Computed values

| formula | symmetry | system | method | remark | result |
|---|---|---|---|---|---|
| orthorhombic MgGeAsP | I2$_1$2$_1$2$_1$ | 1/1 SL | PBEsol | doubtful | electron effective mass 0.15 m_e |
| Ba2ZrPbO6 | P4/mmm | 2 + 2 superlattice | PBE | - | volume 15.7 Å³/atom |